Calculated properties

Q: What does RPA+ on r2SCAN's orbitals give for Pd migration by the interstitial mechanism in AlN (wurtzite, charge 0) (remark: this method missed its lab check)?
A: The ΔEm for migration in the (0 0 1) plane is 1.18 eV.